First-principles data

Compound & Case & Functional & Lattice thermal conductivity within one 100 nm grain (a) [W/(m K)] & Lattice thermal conductivity within one 100 nm grain (b) [W/(m K)] & Lattice thermal conductivity within one 100 nm grain (c) [W/(m K)] \\
\hline
monoclinic KGW & T/K = 300 & r2SCAN & 1.9 & 1.5 & 2.6 \\